{"compound": "hexagonal Al5W", "space_group": "P6_322", "system": "randomly distributed W vacancies, 38% of W sites, equivalent to 6.2 per 100 total lattice sites", "method": "GGA-PBEsol", "typical W–W nearest-neighbor distance [Å]": 4.84, "typical separation of W from its nearest Al neighbour [Å]": 2.73, "typical Al–Al nearest-neighbor distance [Å]": 2.72}
{"compound": "cubic TaC", "space_group": "Fm-3m", "system": "W randomly substituted for Ta, 6% of Ta sites, equivalent to 2.9 per 100 total lattice sites", "method": "GGA-PBEsol", "typical W–W nearest-neighbor distance [Å]": 4.75, "typical separation of W from its nearest Ta neighbour [Å]": 3.09, "typical separation of W from its nearest C neighbour [Å]": 2.19, "typical Ta–Ta nearest-neighbor distance [Å]": 3.12, "typical separation of Ta from its nearest C neighbour [Å]": 2.21, "typical C–C nearest-neighbor distance [Å]": 3.13}